Calculated properties

harmonic transition-state theory on r2SCAN+rVV10//rev-vdW-DF2 run on Ta(CH3)2NCl2* decomposition to Ta(CH3)2Cl2* + N* on the N termination of ε-TaN(10-11) (remark: the same calculation in rev-vdW-DF2 missed its lab check on barriers; a lower path, on which other bonds change too, may exist; the barrier may be too low, as DFT didn't follow the whole path) finished: log10 of the forward rate coefficient in s⁻¹ at 200 °C = -5.1, log10 of the forward rate coefficient in s⁻¹ at 300 °C = -2.0, log10 of the forward rate coefficient in s⁻¹ at 400 °C = 0.2, log10(k_rev/s⁻¹) at 300 °C, per site at unit coverages = 2.2